Computed values

| Crystal | Symmetry | Theory | Result |
|---|---|---|---|
| ordered CdTe0.2Se0.8 | P3m1 | r²SCAN+rVV10 | density 5.64 g/cm³; energy above competing phases 12 meV/atom; cohesive energy 2.67 eV/atom |
| Ca2Cu2Si | C2/c | r²SCAN | shear modulus 32 GPa; Young's modulus 83 GPa |
| Ti8O13 | C2/m | r²SCAN | shear modulus 81 GPa; Young's modulus 213 GPa |
| ordered BeGe0.5Si0.5P2 | I-4 | r²SCAN | net moment 0.0 μB/atom |